| Crystal | Symmetry | Functional | Reflectance (450 nm) [%] | Reflectance (550 nm) [%] | Reflectance (633 nm) [%] | Reflectance (650 nm) [%] |
|---|---|---|---|---|---|---|
| tetragonal Au6AgGe | P4/mmm | r²SCAN | 56 | 62 | 70 | 71 |
| tetragonal Y2Ge3 | P4/mbm | r²SCAN | 51 | 52 | 59 | 60 |
| AgAuSb4 | P21/c | r²SCAN+rVV10 | 66 | 64 | 66 | 67 |
| tetragonal SnHgAg2Te4 | I-42m | r²SCAN+rVV10 | 31 | 28 | 30 | 30 |